Calculated properties

1. α-aluminum(III) oxide, complex formed by Al-site Zr and a H interstitial, charge 0, C3 symmetry, local vibrational mode: the 2nd highest of 2, 2-fold degenerate: r2SCAN harmonic frequency ω 1209 cm-1, harmonic vibrational frequency of the deuterated defect (H → D) 892 cm-1
2. α-cristobalite SiO2(101) with a single-silanol density of 4.9 nm⁻², band of the symmetric C-H stretch of CH3 bonded to Si (2 modes per cell) at the reacting site after the step O-H* + SiMe2(NMe2)2 → O-SiMe2(NMe2)* + HNMe2, 1.6 nm² cell: PBEsol (remark: such values missed their lab check in r2SCAN+rVV10; the product may have lower forms) intensity-weighted average harmonic wavenumber 2951 cm-1
3. diamond cubic Si [Fd-3m], Au on Si's site next to interstitial O, charge 0, Cs symmetry, local vibrational mode: the highest of 2, an asymmetric Si-O-Si stretch: RPBE at r²SCAN's lattice vibrational wavenumber in the harmonic approximation using a cell with 64 sites and a single k point 1037 cm-1
4. gaseous SbO(OH), name: hydroxooxoantimony: ωB97X-D3(BJ) harmonic vibrational wavenumber (mode 1 of 6, in increasing order) 240 cm-1, harmonic vibrational wavenumber (mode 2 of 6, in increasing order) 503 cm-1, harmonic vibrational wavenumber (mode 3 of 6, in increasing order) 651 cm-1, harmonic vibrational wavenumber (mode 4 of 6, in increasing order) 853 cm-1, harmonic vibrational wavenumber (mode 5 of 6, in increasing order) 924 cm-1, harmonic vibrational wavenumber (mode 6 of 6, in increasing order) 3827 cm-1
5. (-111) facet of monoclinic HfO2 hydroxylated to 2.3 terminal and 2.3 bridging OH sites per nm², loss peak (mostly the O-H stretch of hydrogen-bonded OH bonded to two Hf; the higher in wavenumber of 2 such) in the infrared difference spectrum (after less before, reacting groups only, field normal to the surface, 20 cm-1 line width) of the step (O)2HfCl2* + H2O → (O)2HfCl(OH)* + HCl (earlier: HfCl4 binds at O-H and loses Cl as HCl, then the grafted group loses Cl as HCl to another O-H), 1.3 nm² cell: r²SCAN+rVV10 (remark: such values missed their lab check in r2SCAN+rVV10; the product may have lower forms) harmonic frequency ω 3471 cm-1
6. β-Si3N4(0001) with NH2 and NH coverages of 6.0 and 6.0 nm⁻², band of the scissor of NH2 bonded to Si (mixed with the antisymmetric deformation of CH3 bonded to N; one mode per cell) at the reacting site after the step N-H* + SiMe2(NMe2)2 → N-SiMe2(NMe2)* + HNMe2, 1.5 nm² cell: PBEsol (remark: such values missed their lab check in r2SCAN+rVV10; the product may have lower forms) harmonic frequency ω 1458 cm-1
7. 4H-carborundum [P6_3mc], complex formed by C-site N and an O interstitial, 4H polytype, charge +1, Cs symmetry, local vibrational mode: the 2nd highest of 2, in a phonon gap: r2SCAN (remark: its lab check passed, but had no case like this) harmonic frequency ω 720 cm-1, harmonic wavenumber after ¹⁴N → ¹⁵N isotopic substitution at the defect N atom 708 cm-1
8. cubic diindium trioxide, In-site P, charge +2, C2 symmetry, local vibrational mode: the highest of 4: PBEsol at r²SCAN's lattice (remark: its lab check passed, but had no case like this) harmonic frequency ω 936 cm-1
9. gaseous RuClBr2⁺, triplet, cation of: dibromochlororuthenium: ωB97X-D3(BJ) (remark: a ground state's spin is unsure) harmonic vibrational wavenumber (mode 1 of 6, in increasing order) 32 cm-1, harmonic vibrational wavenumber (mode 2 of 6, in increasing order) 82 cm-1, harmonic vibrational wavenumber (mode 3 of 6, in increasing order) 101 cm-1, harmonic vibrational wavenumber (mode 4 of 6, in increasing order) 317 cm-1, harmonic vibrational wavenumber (mode 5 of 6, in increasing order) 401 cm-1, harmonic vibrational wavenumber (mode 6 of 6, in increasing order) 509 cm-1
10. HfZrO4 [Pc], C on O's site next to C on O's site, polar orthorhombic phase, Hf and Zr in alternate (001) planes, charge -2, at a 4-fold site of O and a 3-fold site of O, C1 symmetry, local vibrational mode: the 2nd highest of 2, an asymmetric Hf-C-Zr stretch: PBEsol at r²SCAN's lattice (remark: its lab check passed, but had no case like this; may lie within the host's longitudinal optical band) harmonic frequency ω 776 cm-1
11. GaN (gallium mononitride), N-site O, charge +1, C3v symmetry, local vibrational mode: the 2nd highest of 2, in a phonon gap: PBEsol at r²SCAN's lattice (remark: its lab check passed, but had no case like this) harmonic frequency ω 412 cm-1
12. AlN(10-10) with NH2 and H coadsorbed one per site on all first-layer Al and N atoms respectively, band of the symmetric Si-C stretch of CH3 bonded to Si (mixed with the wag of NH2 bonded to Al; one mode per cell) at the reacting site after the step N-H* + SiMe3(NMe2) → N-SiMe3* + HNMe2, 0.9 nm² cell: rev-vdW-DF2 (remark: the product may have lower forms; less sure, as it couples to atoms that were held) harmonic frequency ω 625 cm-1
13. gaseous TeF3⁻, singlet, anion of: tellurium trifluoride: ωB97X-D3(BJ) harmonic vibrational wavenumber (mode 1 of 6, in increasing order) 159 cm-1, harmonic vibrational wavenumber (mode 2 of 6, in increasing order) 180 cm-1, harmonic vibrational wavenumber (mode 3 of 6, in increasing order) 262 cm-1, harmonic vibrational wavenumber (mode 4 of 6, in increasing order) 435 cm-1, harmonic vibrational wavenumber (mode 5 of 6, in increasing order) 454 cm-1, harmonic vibrational wavenumber (mode 6 of 6, in increasing order) 591 cm-1
14. 2H-moly disulfide, complex formed by S-site Cl and a H interstitial, 2H polytype, at the measured lattice, charge 0, Cs symmetry, local vibrational mode: the 2nd highest of 5, a bend or wag of H across its bonds to Mo and Cl: r2SCAN harmonic frequency ω 738 cm-1, harmonic vibrational frequency of the deuterated defect (H → D) 539 cm-1
15. C [Fd-3m], As on C's site next to N on C's site, charge 0, Cs symmetry, local vibrational mode: the only one found about its light atoms: RPBE at r²SCAN's lattice (remark: further local modes may be missing) harmonic frequency ω 1468 cm-1
16. gaseous MgH2, name: magnesium dihydride: ωB97X-D3(BJ) harmonic vibrational wavenumber (mode 1 of 4, in increasing order) 463 cm-1, harmonic vibrational wavenumber (mode 2 of 4, in increasing order) 463 cm-1, harmonic vibrational wavenumber (mode 3 of 4, in increasing order) 1628 cm-1, harmonic vibrational wavenumber (mode 4 of 4, in increasing order) 1652 cm-1
17. gaseous InHI2, name: hydridodiiodoindium: ωB97X-D3(BJ) harmonic vibrational wavenumber (mode 1 of 6, in increasing order) 55 cm-1, harmonic vibrational wavenumber (mode 2 of 6, in increasing order) 209 cm-1, harmonic vibrational wavenumber (mode 3 of 6, in increasing order) 243 cm-1, harmonic vibrational wavenumber (mode 4 of 6, in increasing order) 367 cm-1, harmonic vibrational wavenumber (mode 5 of 6, in increasing order) 485 cm-1, harmonic vibrational wavenumber (mode 6 of 6, in increasing order) 1916 cm-1
18. H/Ge(100)-(2×1) at 1 ML coverage (one H on each dimerized Ge), band of the rock of CH3 bonded to Si (mixed with the antisymmetric Si-C stretch of CH3 bonded to Si; the 2nd highest in wavenumber of 3 such; 2 modes per cell) at the reacting site after the step Ge-H* + SiMe3(NMe2) → Ge-SiMe3* + HNMe2, 1.3 nm² cell: r²SCAN+rVV10 (remark: the product may have lower forms) intensity-weighted average harmonic wavenumber 748 cm-1
19. uncovered (0001) face of ruthenium, band of the skeletal bend at N bonded to two C and two Ru (mixed with the antisymmetric Ru-N stretch of N bonded to two C and two Ru; skeletal bend at Ru bonded to N and 9 Ru; the 2nd highest in wavenumber of 3 such; one mode per cell) at the reacting site before the step NMe2* + H* → HNMe2 (earlier: HNMe2 dissociates at a bond to H), 1.0 nm² cell: r²SCAN+rVV10 (remark: such values missed their lab check in r2SCAN+rVV10) harmonic frequency ω 429 cm-1, harmonic wavenumber with deuterium substituted for hydrogen 388 cm-1